NaTlZn2F6 [Pmm2] by HSE06@PBE → calculated E_g 5.1 eV
Sb2AlP2As [Cm] by PBE+D3(BJ) → V/N 27 Å^3/atom